CH3CH2CH2C adsorbed on Ru(10-11) was studied in rev-vdW-DF2, where its Bader net charge Q_ads equals -0.52 e, its adsorption-induced work function shift Δφ for a surface area of 0.93 nm² per adsorbate equals -0.66 eV and its upper end of the adsorbate's harmonic vibrational spectrum equals 3012 1/cm.